According to LAK on r2SCAN geometries, an O atom (bonded to 1 Ga and 2 Zn; 3.28 Å from the defect) at an O vacancy holding one H (charge -1; as H on metal; the missing O was bonded to 1 In and 3 Zn; nearest metals In at 1.6 Å, In at 1.8 Å, Zn at 2.0 Å, Zn at 3.6 Å and In at 3.9 Å) in amorphous InGaZnO4 (cooled at 270 K/ps) (remark: such values missed their lab check; a learned potential made the glass; metals trap two of the electrons, and in HSE06 such forms are almost never as stable as charge +1; includes a lasting rearrangement of the glass) has a nuclear quadrupole coupling constant C_Q of ¹⁷O of 4.12 MHz.